Simulation summary

compound, space group, experimental value, theory, E_f [eV per atom]
NiB, Cmcm, "formation enthalpy = -46.4 kJ/mol (orthorhombic, 298 K)", BLYP, -0.11